1. Ni3Be (space group P4/mmm): r²SCAN volume 9.6 Å³ per atom
2. KBaPt3Au (space group R3m): r²SCAN density 12.60 g/cm³, cohesive energy 4.49 eV/atom, states at Fermi level 0.32 per eV per atom
3. RbCoFe3O7 (space group P3): r2SCAN+U largest atomic moment 3.89 μB, magnetisation 0.00 T, lead of parallel spins over the best other order -324 meV per magnetic atom
4. BaSrSiO4 (space group Pnma): r²SCAN volume 14.8 Å³ per atom
5. CsCuHgSe2 (space group Cccm): r2SCAN+rVV10 density 6.89 g/cm³, cohesive energy 2.83 eV/atom
6. Be2AlF7 (space group I4/mmm): r²SCAN density 1.90 g/cm³, cohesive energy 5.27 eV/atom
7. Cs2Ag2HfS4 (space group C222): r2SCAN+rVV10 calculated band gap 2.54 eV
8. Cs6Tl2Pb7 (space group P1): HSE calculated least direct gap 1.16 eV
9. TlBiO2Br2 (space group Pmmn): vdW-DF3-opt2 formation energy -0.93 eV per atom
10. ThFeAl (space group P-62m): r²SCAN density 8.73 g/cm³, cohesive energy 4.92 eV/atom, states at Fermi level 0.608 per eV per atom
11. Fe2O(AsO4) (space group P21/c): r2SCAN+U density 4.16 g/cm³, energy above competing phases 34 meV/atom
12. double perovskite Y2CoRuO6: a test of r2SCAN's magnetic order (no splitting calculated) mean altermagnetic splitting in HSE06 0.000 eV
13. LiBeAlO3 (space group P6_3mc): HSE calculated least direct gap 8.85 eV
14. BeB2C2 (space group Pnma): r²SCAN formation energy -0.09 eV per atom
15. Fe3Sn2Sb (space group P6/mmm): GGA-PBE formation energy 0.04 eV per atom
16. LaPd2Ga (space group Cmcm): GGA-PBE magnetic moment 0.00 μB per atom